Within PBE+D3(BJ), P at the S position (next to 1 Nb and 2 W) in MoWNb2S8 in #25 (substituted fraction x = 1/16) is found to have a density of states within about 0.4 eV of the Fermi energy of 0.483 states/eV per atom. Within DFT-PBE, a neutral Br-on-P antisite in Hg2PBr in R3m (28-atom cell) (remark: doubtful) is found to have a density of states within about 0.4 eV of the Fermi energy of 0.037 states/eV per atom. Within DFT-r2SCAN, Sc substituting for Mo in a sheet of WMoTe4 (1 in 6) is found to have a density of states within about 0.4 eV of the Fermi energy of 0.275 states/eV per atom. W4Nb4Zr2TaHf in #25 was studied in DFT-PBEsol, where its density of states within about 0.4 eV of the Fermi energy equals 0.730 states/eV per atom and its energy of mixing ΔE_mix (reference states: HfZrNb2W2 and TaZrNb2W2, both in space group Pmma) equals -2.631 meV atom⁻¹.